Computed values

| Compound | Case | Method | Remark | Vertical 0 → -1 trap level referenced to the VBM of 4H-SiC [eV] | E(q = -1, geometry of q = 0) − E(q = -1, relaxed geometry) [eV] | Vertical -1 → 0 trap level referenced to the VBM of 4H-SiC [eV] | E(q = 0, geometry of q = -1) − E(q = 0, relaxed geometry) [eV] | Configuration coordinate displacement ΔQ for the 0/-1 transition [amu^½ Å] |
|---|---|---|---|---|---|---|---|---|
| interstitial C near the interface of SiO$_{2}$ on the polar faces of 4H-SiC | 0.5 Å into the 4H-SiC from interface 1, the Si face, (0001), of 4H-SiC against SiO$_{2}$, bonded to 2 C + 1 Si at charge +2, bonded to 1 C + 3 Si at charge -2 | HSE06 | one site in one model; a lower state of another sort isn't counted; this method missed its lab check; includes rebonding | 3.26 | 0.89 | 1.45 | 0.93 | 2.8 |